When BeH2B2O5 (C2, no. 5) is calculated with r2SCAN0, the calculated band gap is 7.7 eV.